Computed values

DFT-r2SCAN predicts that a (110) slab of Sc₂RuCo in No. 123 (thickness t = 11.1 Å) has an E_surf of 2.07 J/m2.